Q: What does DFT (LDA) give for tetragonal Ru4Pd4Ni in I4/mmm, No. 139 (+3% uniaxial deformation along [001], cell otherwise fixed)?
A: The density of states within about 0.2 eV of the Fermi level is 1.545 states/eV per atom.

Task: estimate the DFT (LDA) result for tetragonal CdSn3O4 in P4mm, No. 99 (lattice fixed to that of MgSn3O4) (remark: doubtful: the gap is so narrow that the bands may be inverted).
Answer: mean electron effective mass 0.84 electron masses